We ran r2SCAN+rVV10 on the reaction Mg-O-H* + Sn(NMe2)4 → Mg-O-Sn(NMe2)3* + HNMe2 (next cycle's ligand exchange; following O-H* + MgCp2 → O-Mg(C5H5)* + CpH and then O-Mg(C5H5)* + H2O → O-Mg(OH)* + CpH; the grafted Mg is bonded to two O and one OH of the surface) on α-cristobalite SiO2(101) with 4.9 single silanols per nm² (1.63 nm² cell) (remark: the reference surface relaxed to a lower form; the starting fragment isn't quite the equation's) and found that its length of the newly formed Sn–O bond in the product is 2.13 Å. We ran r2SCAN+rVV10 on the reaction O-SnMe(NMe2)2* + H2O → O-SnMe(NMe2)(OH)* + HNMe2 (co-reactant's ligand exchange; following O-H* + SnMe(NMe2)3 → O-SnMe(NMe2)2* + HNMe2; the grafted Sn is bonded to one O and one OH of the surface) on hydroxyl-covered β-Ga$_{2}$O$_{3}$(010) surface bearing 5.8 terminal and 5.8 bridging OH groups nm⁻² (surface cell area 1.37 nm²) and found that its Sn-O bond length of the newly formed bond in the product is 2.38 Å and its H-O bond length of the newly formed bond in the product is 0.96 Å. We ran r2SCAN+rVV10 on the reaction O-Sn(iPr)(NMe2)2* + H2O → O-Sn(iPr)(NMe2)(OH)* + HNMe2 (co-reactant's ligand exchange; following O-H* + Sn(iPr)(NMe2)3 → O-Sn(iPr)(NMe2)2* + HNMe2; the grafted Sn is bonded to one O and one OH of the surface) on hydroxylated wurtzite ZnO(0001), with 5.6 bridging OH per nm² (1.08 nm² cell) (remark: the polar slab has an unscreened field) and found that its Sn-O bond length of the newly formed bond in the product is 2.08 Å and its H-O bond length of the newly formed bond in the product is 0.97 Å.